DFT results

NbRu6Ti5 (I4/mmm), neutral Ti-on-Ru antisite defect (Ti_Ru) (next to 2 Nb and 6 Ti), 24-site supercell | r2SCAN | average outward movement of the atoms coordinating the defect site 0.012 Å | largest displacement magnitude among host-lattice atoms 0.023 Å
zinc-blende AlN, neutral N monovacancy (V_N), 54-site supercell | r2SCAN | average outward movement of the atoms coordinating the defect site -0.003 Å | largest displacement magnitude among host-lattice atoms 0.004 Å
famatinite Cu3SbS4 (I-42m), neutral Cu vacancy (site 1 of 2), 32-atom cell | r2SCAN | average outward movement of the atoms coordinating the defect site -0.044 Å | largest displacement magnitude among host-lattice atoms 0.074 Å
C3NbSi2 (I-4m2), neutral C monovacancy (V_C) (next to 2 Nb and 2 Si), 30-site supercell | r2SCAN | average outward movement of the atoms coordinating the defect site -0.127 Å | largest displacement magnitude among host-lattice atoms 0.244 Å
MgZnSn2O6 (R3), neutral Zn vacancy, 40-atom cell | PBE | average outward movement of the atoms coordinating the defect site 0.166 Å | largest displacement magnitude among host-lattice atoms 0.182 Å
GaInSb2 (P3m1), neutral In-on-Ga antisite defect (In_Ga) (site 3 of 3), 36-site supercell | LDA | average outward movement of the atoms coordinating the defect site 0.129 Å | largest displacement magnitude among host-lattice atoms 0.153 Å
Al4NiRhRu2 (R-3m), neutral Al-on-Ru antisite defect (Al_Ru), 32-site supercell | PBE | average outward movement of the atoms coordinating the defect site 0.023 Å | largest displacement magnitude among host-lattice atoms 0.193 Å
rock-salt InN (Fm-3m), neutral N vacancy, 32-atom cell | PBE | average outward movement of the atoms coordinating the defect site 0.023 Å | largest displacement magnitude among host-lattice atoms 0.023 Å
NbReS8W2 (Pmm2), neutral S monovacancy (V_S) (site 4 of 4), 24-site supercell | rev-vdW-DF2 | average outward movement of the atoms coordinating the defect site -0.045 Å | largest displacement magnitude among host-lattice atoms 0.055 Å
Ba4GeIn2Mg2Si3 (Fmm2), neutral Ge-on-Mg antisite defect (Ge_Mg) (next to 1 Ge and 2 Si), 24-site supercell | PBEsol | average outward movement of the atoms coordinating the defect site -0.094 Å | largest displacement magnitude among host-lattice atoms 0.331 Å
cubic GeTe (Fm-3m), neutral Te-on-Ge antisite, 32-atom cell | PBEsol | average outward movement of the atoms coordinating the defect site 0.107 Å | largest displacement magnitude among host-lattice atoms 0.107 Å
HfTaC2 (R-3m), neutral C vacancy (next to 6 Hf), 32-atom cell | r2SCAN | average outward movement of the atoms coordinating the defect site 0.058 Å | largest displacement magnitude among host-lattice atoms 0.058 Å